DFT results

Ga$_{2}$Al$_{16}$Rh$_{15}$Ir$_{3}$ (C2/m, No. 12), distant dopant pair
functional: PBEsol+DMFT
largest long-lived d-shell local moment in the paramagnetic state: 0.051 μ_B
max. d-shell μ$_{inst}$: 1.132 μ_B

Ga2GeS (I-42d), Si substituting for Ge, 1 in 8
functional: DFT-r2SCAN
unit-cell parameter a: 5.579 Å
lattice parameter c: 11.31 Å
doped-site bond distance d$_{avg}$, averaged over the 4 nearest neighbours: 2.380 Å
volumetric strain based on volume per atom: -0.379 %

MoMgCa$_{2}$O$_{6}$ (Fm-3m, No. 225)
functional: DFT-HSE06
volume per atom: 11.7 Å³ per atom

Ga$_{4}$Co$_{5}$Fe (P4/mmm, No. 123)
functional: DFT-PBEsol
lowest optical-branch frequency at the BZ center (negative for an imaginary mode): 83.08 cm⁻¹

AlTi$_{2}$N (P6$_{3}$/mmc, No. 194), lithium-for-aluminum substitution, substitution level 1/8
functional: mBEEF
electronic density of states near the Fermi level (within about 0.4 eV): 0.453 states/eV per atom

Sn$_{4}$Pd$_{3}$ (R-3m, No. 166), (10-11) facet, film thickness 3.7 Å
functional: DFT-r2SCAN
electronic density of states near the Fermi level (within about 0.2 eV): 0.495 states/eV per atom

La2Zn2SiGe (C2/m)
functional: DFT-HSE06
calculated energy band gap: 0.00 eV

Fe$_{3}$MnHf$_{4}$ (P4/mmm, No. 123), (110) facet, film thickness 6.6 Å
functional: DFT-PBEsol
magnetic moment: 0.43 μB per atom